DFT results

intermediate in the aqueous cleavage of the Ge-Ge bond of Ge(OH)-Ge at a corner of a ten-atom cage cut from germanium and capped with H, as on a (111) face (a cluster model of germanium) by F⁻, 3 further explicit waters, etchant at 1 mol/L, direct path with no adduct; at this point: with the bond broken and a new group on the center
functional: ωB97M-V/SMD//B3LYP-D4
Ge(central)–Ge(leaving) Wiberg index: 0.04
IAO partial charge of the central Ge: 0.93 e
IAO charge on the leaving Ge: -0.35 e
Wiberg bond order (WBO) of the new germanium–fluorine bond: 0.53

second transition state in the aqueous cleavage of the Ge-Ge bond of GeH-Ge at a corner of a ten-atom cage cut from germanium and capped with H, as on a (111) face (a cluster model of germanium) by HF2⁻, 3 further explicit waters, etchant at 1 mol/L, direct path with no adduct; at this point: H transfer
functional: ωB97M-V/SMD//B3LYP-D4
Ge(central)–Ge(leaving) Wiberg index: 0.05
IAO partial charge of the central Ge: 0.56 e
IAO charge on the leaving Ge: -0.08 e

transition state in the aqueous oxidation of the Ge-Ge bond of GeH2(GeH3)-GeH3 (a cluster model of germanium) by H2O2, 6 further explicit waters, etchant at 1 mol/L, one-step oxidation; at this point: 2 Ge-O bonds form, Ge-Ge breaks and O-O breaks
functional: ωB97M-V/SMD//B3LYP-D4
Ge(central)–Ge(leaving) Wiberg index: 0.78
IAO partial charge of the central Ge: 0.30 e
IAO charge on the leaving Ge: 0.27 e
WBI(Ge–O, forming): 0.28

first transition state in the aqueous cleavage of the Ge-Ge bond of Ge(GeH3)(OH)2-GeH3 (a cluster model of germanium) by HF2⁻, 4 further explicit waters, etchant at 1 mol/L, associative path; at this point: Ge-F forms
functional: ωB97M-V/SMD//B3LYP-D4
Ge(central)–Ge(leaving) Wiberg index: 0.92
IAO partial charge of the central Ge: 0.95 e
IAO charge on the leaving Ge: 0.23 e
WBI(Ge–F, forming): 0.09